formula; space group; case; functional; workfunction [eV]
HfZr3; P63/mmc; (11-21) surface; r2SCAN; 3.57
orthorhombic VNiB; Cmcm, orthorhombic; (010) surface, spin-paired calculation; r2SCAN; 4.87
TiAsTe; Immm; (010) surface; r2SCAN; 4.96
tetragonal AgPd2PtS4; P4_2/m, tetragonal; (121) surface; r2SCAN; 5.56
hexagonal HoZnIn; P6_3/mmc, hexagonal; (10-12) surface; r2SCAN; 3.73
Zr6C5; C2/m; (10-1) surface; r2SCAN; 3.40
tetragonal Sr5Sn2Bi; I4/mcm, tetragonal; (102) surface; PBEsol; 2.93
Na6PdSn2; R-3m; (01-12) surface; LDA; 2.86